crystal & symmetry & case & method & remark & defect formation energy [eV] \\
\hline
AlCr4W & F-43m & neutral helium at an interstitial site (He_{i}), relative to the pure elements, supercell of 24 atoms & MS2 & doubtful: it includes the strain energy of another functional's geometry & 5.0 \\